{"compound": "GaBP₂", "space_group": "P3m1, No. 156", "system": "(0001)-plane biaxial strain: +1%, cell clamped out of plane", "method": "GW (G₀W₀@PBEsol)", "theoretical smallest direct gap [eV]": 1.641}
{"compound": "thorutite (ThTi₂O₆)", "method": "DFT-HSE06", "theoretical smallest direct gap [eV]": 4.869}
{"compound": "GeSiO₄", "space_group": "P-6m2, No. 187", "method": "DFT-r2SCAN", "theoretical smallest direct gap [eV]": 4.682}
{"compound": "CdHfAs₂O₈", "space_group": "I-4m2, No. 119", "system": "(001) biaxial strain, ε = -2.4%", "method": "HSE06@PBE", "theoretical smallest direct gap [eV]": 5.206}
{"compound": "Sn5S2Se3", "space_group": "C2/m", "method": "mBJ", "remark": "doubtful: the k-points may have missed a band edge, or a crossing of bands", "theoretical smallest direct gap [eV]": 0.355}
{"compound": "LaYTa2O8", "space_group": "C2", "system": "+1.5% biaxial strain in the (001) plane", "method": "DFT-PBE", "theoretical smallest direct gap [eV]": 4.345}
{"compound": "Ga₃AlAs₄", "space_group": "R3m, No. 160", "system": "uniaxial strain ε = +2% along [1-100]", "method": "DFT-HSE06", "theoretical smallest direct gap [eV]": 1.430, "lab value": "Ga0.75Al0.25As (alloy, F-43m): band gap 1.81 eV (film, 300 K, direct, reflectivity)"}
{"compound": "ZrTiS₄", "space_group": "Cmmm, No. 65", "method": "HSE03", "remark": "doubtful: the step to a band edge, which was taken from another method's bands, may not hold here", "theoretical smallest direct gap [eV]": 0.518}